crystal  space group  system  method  remark  result
rutile SnO2  #136  iron on the tin site, defects with charge +1 and 3 unpaired electrons, no phonon scattering by free carriers, mean over crystal directions  HSE06 (partly with r2SCAN force constants) + T-matrix and Boltzmann transport  the same calculation in r2SCAN missed its lab check on dopants that give free carriers; the defect's scattering is probably a little low; leaves out scattering by the defect's spin or reorientation; the change in the bonds probably reaches beyond the atoms calculated  κ_L at room temperature with 1 × 10¹⁷ defects/cm³ 47.7 W/(m K); κ_lat(300 K) at a defect concentration of 1×10¹⁸ cm⁻³ 47.6 W/(m K); lattice thermal conductivity at room temperature for a defect concentration of 1 × 10¹⁹ cm⁻³ 46.3 W/(m K); lattice thermal conductivity (LTC) with 1 × 10^20 defects/cm^3 at room temperature 38.1 W/(m K); lattice part of the thermal conductivity at room temperature with 1 × 10²¹ defects per cm³ 20.4 W/(m K)
methyl-terminated amorphous SiO2 with residual OH (2.8 Si-CH3 and 1.4 OH per nm²), a model of SiOCH  -  reaction O-H* + Ru(EtCp)(dmpd) → O-Ru(EtCp)* + Hdmpd (Ru(EtCp)(dmpd) = (2,4-dimethylpentadienyl)(ethylcyclopentadienyl)ruthenium) at a full inhibitor layer of (dimethylamino)trimethylsilane (bound by SiMe3(NMe2) + H* → SiC3H9* + C2H7N; 0.7 per nm²), 1.45 nm² of surface per supercell  rev-vdW-DF2//r2SCAN+rVV10  not checked against measurements; one patch of a glass that a learned potential made; the slab may have a lower form; the top may be a constrained point on the way into the layer  E_TS − E(separated reactants) 1.16 eV; ΔE_TS = E_TS(with inhibitor) − E_TS(without inhibitor), best site on each surface 0.68 eV
Ga2MgSc2  #127  crystal structure from r2SCAN  HSE06 + Boltzmann transport with a constant relaxation time  the same calculation in r2SCAN missed its lab check on Hall coefficients for a constant mean free path  ordinary low-field Hall coefficient R_H for B ∥ a at 295 K (negative for electrons) 2.61 ×10⁻¹⁰ m³/C; low-field ordinary Hall coefficient R_H at 295 K for B ∥ c -1.71 ×10⁻¹⁰ m³/C; 295 K ordinary Hall coeff. (low field, avg. over directions, − for electrons, + for holes) 1.17 ×10⁻¹⁰ m³/C
Me-amd loss from adsorbed Al(Me-amd)(C2H5), giving Al(C2H5)* + Me-amd*, on Al/Ni-terminated NiAl(110)  -  Me-amd: N,N'-dimethylacetamidinate  rev-vdW-DF2  DFT didn't follow the whole path  Al–N distance in the transition state, breaking bond 3.62 Å; rigid-slab imaginary frequency at the first-order saddle point, given as a positive number 10 cm⁻¹; Bader charge on the adsorbate in the transition state (net) -0.01 e; zero-point vibrational energy correction to the forward reaction barrier 0.00 eV